DFT results

| Crystal | Symmetry | Case | Method | Remark | Result |
|---|---|---|---|---|---|
| the gas-phase dissociation ZrCl2(NH2)2⁻ → ZrCl2(NH2)⁻ + NH2 | - | - | ωB97M-V//ωB97X-D3(BJ) | not checked against measurements | 0 K dissociation energy 3.82 eV |
| gas-phase dissociation Ru(allyl)I(CO)3⁺ → Ru(allyl)(CO)3 + I⁺ | - | - | ωB97M-V//ωB97X-D3(BJ) | not checked against measurements; includes a large, rough spin-orbit shift | 0 K dissociation energy 4.78 eV |
| substitutional P on the S site in freestanding 1T-ZrS2 monolayer | - | - | rev-vdW-DF2 | a carrier spreads over the cell; one charge is never the lowest in HSE06 (negative U); such values missed their lab check | donor level (+/0) above E_v 0.47 eV; donor level (+/0) below E_c 0.67 eV; charge-state transition energy E(+1/0) on the absolute vacuum scale -6.13 eV; acceptor level (0/-) above E_v 0.26 eV; acceptor level (0/-) below E_c 0.88 eV; charge-state transition energy E(0/-1) on the absolute vacuum scale -6.33 eV |
| the reaction HCO* → CO* + H* on Si-terminated NiSi2(111) | - | - | rev-vdW-DF2 | - | stretched C-H bond length in the TS geometry (bond breaking) 1.71 Å; magnitude of the TS imaginary frequency with the slab atoms held fixed 659 cm⁻¹; net Bader charge of the adsorbate at the transition state -0.80 e; ZPE difference between transition state and initial state -0.18 eV |
| Ti3Pt5 | #72 | geometry optimized at the r²SCAN level, axis convention a < c < b | r²SCAN+SOC | - | mean Fermi velocity v_F 2.33 ×10⁵ m/s |
| Al2O3 | R-3c | corundum-type structure, in shear on (0001) along [2-1-10], other stresses relaxed | GGA-PBEsol | - | true stress in shear at 18.6% strain 18.8 GPa; true stress in shear at 19.2% strain 18.8 GPa; true stress in shear at 20.1% strain 18.4 GPa; true stress in shear at 21% strain 17.6 GPa |
| Cu2O(100) with 5.6 bridging OH per 100 Å² (model for the native oxide on copper) | - | reaction [C2H5O]* + MoCl5 → Cl* + [C2H5O]MoCl4 at a full inhibitor layer of ethanol (bound by EtOH + OH* → C2H5O* + H2O; 5.6 per nm²), 1.43 nm² of surface per supercell | HSE06-D3(BJ)//r²SCAN+rVV10 | not checked against measurements; from a constrained structure, not a true saddle; its electronic state is in doubt | E_TS relative to the separated reactants -0.20 eV |
| amorphous indium gallium zinc oxide with an atomic ratio of In:Ga:Zn = 2:1:1 | - | Ga atom (bonded to 4 O; 3.85 Å from the defect) at an O vacancy (charge +2; the missing O was bonded to 3 In and 1 Zn; nearest metals Zn at 2.1 Å, In at 2.2 Å, In at 2.8 Å, In at 2.9 Å and Ga at 3.1 Å) | HSE06 on r²SCAN geometries | such values missed their lab check; a learned potential made the glass; includes a lasting rearrangement of the glass | ⁷¹Ga NMR quadrupolar coupling parameter C_Q 14.3 MHz |
| dissociation of gaseous Te(SiH3) into Te and SiH3 | - | - | ωB97M-V//ωB97X-D3(BJ) | not checked against measurements | D_0 2.69 eV |
| the aqueous equilibrium [Y(OH)(H2O)7]²⁺ ⇌ [Y(OH)2(H2O)5]⁺ + H2O + H⁺ | - | - | DLPNO-CCSD(T)/CBS//B3LYP-D4 plus ωB97M-V/SMD solvation with no outer waters and a literature proton hydration energy | the same calculation in ωB97M-V/SMD missed its lab check; the method's mean absolute error on like measurements is 4.4 log units | pK_a at 25 °C 9.5 |
| α-cristobalite SiO2(101) with 4.9 single silanols per nm² | - | Zr atom (in C4H14N3Zr; bonded to 3 N, and to 2 O of the surface) of the adsorbed product of the step O-Zr(NMe2)3* + NH3 → O-Zr(NH2)(NMe2)2* + HNMe2 (earlier: Zr(NMe2)4 binds at O-H and loses NMe2 as HNMe2), coverage 0.61 per nm² | PBEsol ΔSCF on r²SCAN+rVV10 geometries | not checked against measurements; the product may have lower forms; less sure for a transition metal in a compound | core-level Zr 3d5/2 binding-energy shift (relative to Zr bonded to 4 N in gaseous Zr(NMe2)4) 1.00 eV |
| CuAu-ordered Ga0.5Al0.5As | #115 | Bi(Ga) center, ordered phase of the alloy | HSE | - | no-phonon line energy for electron trapping by the defect in charge state +1 0.98 eV; Franck–Condon shift for electron capture at charge +1 0.15 eV; average phonon energy ⟨ħω⟩ for electron trapping at a defect of charge +1 31 meV; lower bound to the Huang-Rhys S factor for electron capture at a centre in charge state +1 4.7; classical energy barrier to non-radiative electron capture by the defect in charge state +1 1.17 eV; peak photon energy emitted if electron capture by the +1 charge state is radiative 0.83 eV |